Calculations on a (101) film of Hf3Ru2Pd (about 12 Å thick ({310} on the underlying cubic axes), with Fe for the outermost Ru) with hybrid DFT (HSE06) yield a calculated VBM–CBM gap of 0.00 eV.